Simulation summary

trigonal CaCd2P2 (0001) with an antiperovskite Na3OCl (100) overlayer by r2SCAN+rVV10 with HSE06 band edges => ΔEv (Na3OCl relative to CaCd2P2) -2.01 eV, ΔEc (Na3OCl relative to CaCd2P2) 0.04 eV
wurtz-stannite Cu2MgSiS4 (010) with a hexagonal ZnS (10-10) [4H polytype] overlayer by r2SCAN+rVV10 with HSE06 band edges => ΔEv (ZnS relative to Cu2MgSiS4) -0.49 eV, ΔEc (ZnS relative to Cu2MgSiS4) -0.16 eV
monoclinic Y2SiO5 (10-1) with a zinc-blende ZnTe (110) overlayer by r2SCAN+rVV10 with HSE06 band edges => ΔEv (ZnTe relative to Y2SiO5) 3.12 eV, ΔEc (ZnTe relative to Y2SiO5) -1.41 eV
P63/mmc YCuO2(11-20) on P63mc GaN(0001)A by r2SCAN+rVV10 with HSE06 band edges => ΔEv (YCuO2 relative to GaN) 0.79 eV, ΔEc (YCuO2 relative to GaN) 1.51 eV
tetragonal AlGaAs2 (100) [zincblende (110)] with a tetragonal CuInSe2 (110) overlayer by r2SCAN+rVV10 (remark: not checked against measurements) => ΔEv (CuInSe2 relative to AlGaAs2) 0.23 eV, ΔEc (CuInSe2 relative to AlGaAs2) -1.13 eV
hexagonal CaIn2P2 (0001) with an orthorhombic SrCaSn (100) overlayer by r2SCAN+rVV10 with HSE06 band edges => ΔEv (SrCaSn relative to CaIn2P2) -0.36 eV, ΔEc (SrCaSn relative to CaIn2P2) -0.88 eV
cubic GaSb (110) with a cubic Y3Al5O12 (110) overlayer by r2SCAN+rVV10 with HSE06 band edges => ΔEv (Y3Al5O12 relative to GaSb) -3.62 eV, ΔEc (Y3Al5O12 relative to GaSb) 2.01 eV
chalcopyrite CuBS2 (103) with an orthorhombic Mg2SiO4 (100) overlayer by r2SCAN+rVV10 with HSE06 band edges => ΔEv (Mg2SiO4 relative to CuBS2) -2.24 eV, ΔEc (Mg2SiO4 relative to CuBS2) 1.80 eV